| Compound | System | Theory | Remark | Result |
|---|---|---|---|---|
| F-decorated V_O near the interface of SiO2 on the polar faces of 4H-polytype SiC | 5.0 Å inside the amorphous SiO2 layer from interface 1, which it forms with the Si face ((0001)) of 4H-SiC | HSE06 hybrid DFT | one site in one model; this method missed its lab check | Fermi contact coupling of 29Si at the atom carrying the most spin, charge state 0 -1112.8 MHz |
| V_O + H near the interface of m-HfO2(001) on amorphous SiO2 | defect depth 0.5 Å from interface 2, host m-HfO2 | HSE06 hybrid DFT | one site in one model; the passivant doesn't stay bonded at the defect; its depth differs with its charge; this method missed its lab check | Fermi contact coupling of 29Si at the atom carrying the most spin, charge state +2 -1381.1 MHz |
| O-decorated N vacancy close to the interface of Si3N4 on Si(001) | within non-crystalline Si3N4, 2.1 Å from interface no. 1 | HSE06 hybrid DFT | one site in one model; this method missed its lab check | Fermi contact coupling of 29Si at the atom carrying the most spin, charge state 0 -776.0 MHz |
| Ga dangling bond (backed by three As) with Si in place of the Ga near the interface of Al2O3 on In0.5Ga0.5As(110) | d = 1.1 Å into In0.5Ga0.5As, measured from interface 1 (Al2O3 on the upper (110) face of In0.5Ga0.5As) | HSE06 hybrid DFT | one site in one model; this method missed its lab check | Fermi contact coupling of 29Si at the atom carrying the most spin, charge state +1 -346.0 MHz |
| substitutional N_Si near the interface of SiO2 with an Si(001) substrate | d = 1.4 Å into Si from interface 2, 4 bonded Si neighbours | HSE06 hybrid DFT | one site in one model; this method missed its lab check | Fermi contact coupling of 29Si at the atom carrying the most spin, charge state 0 -253.9 MHz |
| V_N–H complex near the SiO2/polar GaN interface | 1.3 Å deep in GaN, interface 1, Ga-face (0001) GaN/SiO2 | HSE06 hybrid DFT | one site in one model; its depth differs with its charge; this method missed its lab check | Fermi contact coupling of 29Si at the atom carrying the most spin, charge state +1 -306.3 MHz |
| near-interface V_O, SiO2 on Si-strained Si0.75Ge0.25(110) | site in the amorphous SiO2 film, 0.3 Å off interface 1, CN = 2 (Si) | HSE06 hybrid DFT | one site in one model; this method missed its lab check | Fermi contact coupling of 29Si at the atom carrying the most spin, charge state -1 -283.5 MHz |
| N dangling bond + F, backed by two Si, near the interface of Si3N4 on polar Al0.25Ga0.75N faces | a-Si3N4/Al0.25Ga0.75N(000-1) N-face, interface 2, 1.8 Å into the a-Si3N4 | HSE06 hybrid DFT | one site in one model; this method missed its lab check | Fermi contact coupling of 29Si at the atom carrying the most spin, charge state -1 -893.9 MHz |
| a Si vacancy near the interface of Hf0.5Zr0.5O2/SiO2 on Si(001) | 1.7 Å into the Si from interface 1, the upper (001) face of Si against SiO2, at a site bonded to 4 Si | HSE06 hybrid DFT | one site in one model; the defect moves or rebonds away from this site; this method missed its lab check | Fermi contact coupling of 29Si at the atom carrying the most spin, charge state +1 -272.1 MHz |
| vacant Si site near the interface between a pseudomorphic Si0.5Ge0.5 layer and its Si(001) substrate | d = 7.5 Å into Si from interface 1, 4 bonded Si neighbours | HSE06 hybrid DFT | one site in one model; this method missed its lab check | Fermi contact coupling of 29Si at the atom carrying the most spin, charge state -1 -363.4 MHz |
| interstitial H near the interface of pseudomorphic Si on Si0.75Ge0.25(001) | 6.8 Å on the Si side of interface 1, coordinated by 2 Si at charge +1 and by 1 Si at charge -1 | HSE06 hybrid DFT | one site in one model; this method missed its lab check | Fermi contact coupling of 29Si at the atom carrying the most spin, charge state 0 -115.0 MHz |